According to rev-vdW-DF2//r2SCAN+rVV10, the etch step (*O)SiF3 + HF(g) + H2O(g) → *OH + H2O(g) + SiF4(g) (HF breaking the last Si-O back bond, with H2O as the proton's relay; once the site has reacted with 2 HF) on a-SiO₂ with a free-OH surface coverage of 1.4 groups/nm² (Si site with initial Si-F bond lengths of 1.56, 1.57 and 1.58 Å and Si-O of 1.59 Å, cleavage of the 1.59 Å bond, 1.45 nm² surface cell) (remark: not checked against measurements; a lower adsorbed state, with the proton already passed, may exist; one patch of a glass that a learned potential made; one site of one small amorphous model; the surface is metastable, as it has a lower form) has an energy of co-adsorption of both molecules prior to reaction (exothermic negative) of -1.54 eV.